First-principles data

Formula & Symmetry & Case & Theory & Remark & Result \\
\hline
amorphous In-Ga-Zn oxide (In:Ga:Zn = 2:1:2) & - & O atom (bonded to 1 In and 2 Zn; 3.14 Å from the defect) at interstitial H (charge -1; as H on metal; nearest metals Zn at 1.6 Å, In at 2.1 Å, In at 2.6 Å, In at 3.0 Å and In at 3.4 Å) & HSE06 on r²SCAN geometries & such values missed their lab check; a learned potential made the glass; usually not the lowest form at this charge & ¹⁷O quadrupolar coupling constant C_Q 5.38 MHz \\
clean Si(001)-2×1, with its top layer of As & - & neutral Sn atom on Si's site, 2.36 nm² cell & rev-vdW-DF2//r²SCAN+rVV10 & r2SCAN+rVV10 missed its lab check; includes a rearrangement of the surface & energy of the atom in the third layer under a dimer row relative to the ninth layer 0.25 eV \\
hexagonal rhenium & P6_3/mmc & - & RPBE on rescaled r²SCAN geometries & not checked against measurements & area-normalised bulk conductance in the ballistic limit ([0001] direction, 300 K) 1.49 ×10¹⁵ S/m² \\
indium phosphide & F-43m & ordered alloy with Al on 1 of 8 In sites, F-43m In7AlP8 cell, zero net charge, [111] tensile loading, transverse and shear stresses relaxed & r2SCAN & - & true tensile stress σ at ε = 1% 1.18 GPa; true tensile stress σ at ε = 2.5% 2.90 GPa; true tensile stress σ at ε = 5% 5.66 GPa; true tensile stress σ at ε = 7.5% 8.21 GPa; true tensile stress σ at ε = 10% 10.4 GPa; true tensile stress σ at ε = 12.5% 12.0 GPa \\
solid Al(C9H15N2)2(Me) (C9H15N2 has SMILES CC(C)(C)NCc1ccc[n-]1) & - & molecular crystal, sp. gr. P21/c, Z(primitive) = 8 & rev-vdW-DF2 & - & density 1.145 g/cm3; lattice parameter along the unique axis 14.762 Å \\
Rh(EtCp)(cod) adsorbed on Rh(211) precovered with 1.1 (EtCp) per nm² & - & 1.78 nm² cell, cod: 1,5-cyclooctadiene & RPBE//rev-vdW-DF2 & the same calculation in rev-vdW-DF2 missed its lab check on clean surfaces; an adsorbate's ring lies on the surface, and has nearly left its metal; an adsorbed state may be short-lived & change in adsorption energy relative to the clean surface (positive = weaker binding) 0.18 eV \\
amorphous gallium zinc oxide with an atomic Ga:Zn ratio of 2:1 & - & Ga atom (bonded to 5 O; 3.64 Å from the defect) at interstitial H (charge -1; as H on metal; nearest metals Ga at 1.6 Å, Zn at 2.1 Å, Zn at 2.8 Å, Ga at 2.9 Å and Zn at 3.5 Å) & r2SCAN & such values missed their lab check; a learned potential made the glass; usually not the lowest form at this charge; includes a lasting rearrangement of the glass & ⁷¹Ga quadrupolar coupling constant C_Q 24.8 MHz; EFG tensor asymmetry 0.07 \\
diamond-cubic germanium & - & O_{i}-Si_{Ge} pair, at the measured lattice, charge 0, Cs symmetry, local vibrational mode: the 2nd highest of 4 & HSE06 & - & harmonic wavenumber for a supercell of 64 lattice sites with single-k-point sampling 496 1/cm \\
argutite (germanium dioxide) & - & diffusion of interstitial vanadium, path: the lowest for long-range travel along one line, charge +2 & r2SCAN & the supercell may bias an open shell's anisotropy; not checked against measurements & dE_m/dε for in-plane biaxial strain, (001) plane (ε > 0 in tension) -36 meV/%; smallest signed change in migration barrier per unit tensile strain over all orientations, uniaxial stress along [100] -66 meV/%; max. dE_m/dε over orientations (uniaxial stress ∥ [100], tensile ε > 0) 47 meV/% \\
amorphous HfO2 on amorphous Al2O3 & - & O atom (bonded to 4 Hf at 2.11 to 2.83 Å; 4.6 Å from the defect's centre; 5.9 Å into the amorphous HfO2 from the interface) at an O vacancy (charge +2; 5.1 Å into the amorphous HfO2 from the interface) in a stack & PBEsol ΔSCF on HSE06 geometries & atoms' shifts narrowly missed their lab check; one small model of the interface; includes a wider rearrangement of the stack & O 1s core-level shift (CLS) referenced to the same atom in the defect-free cell 0.32 eV; ΔEB^initial(O 1s) vs. the same atom without the defect 0.44 eV; final-state contribution to the O 1s core-level shift relative to the same atom without the defect -0.12 eV \\
bixbyite In2O3 & Ia-3 & interstitial N, charge +2, spin 1/2, about C1 symmetry, nucleus: In with 5 O at 2.08 to 2.20 Å, 3.49 Å from the atom with the most spin & HSE06 & the isotropic part lacks core polarization & smallest-magnitude principal component of the indium-115 hyperfine interaction 7.14 MHz; A(¹¹⁵In) principal value (second largest in magnitude) 7.48 MHz; largest-magnitude principal component of the indium-115 hyperfine interaction 12.1 MHz \\
in-plane Zr diffusion in the Σ5 (310)/[001] symmetric tilt GB of BCC Mo & - & - & PBEsol & the same calculation in r2SCAN missed its lab check & Zr_Mo–V_Mo pair migration barrier along [001] 2.53 eV; Zr_Mo–V_Mo pair migration barrier along [1-30] 2.70 eV \\